Calculated properties

Crystal	Space group	Case	Method	Remark	Result
AlAs	I-4m2	neutral point defect Cu_i, 32-atom supercell at +1.5% (001) epitaxial strain	DFT (PBE)	-	maximum displacement of a host atom from its unrelaxed position 0.081 angstrom
Ge6NbTa2	C222	-	SCAN	doubtful: it includes the strain energy of another functional's geometry	heat of formation -0.31 eV per atom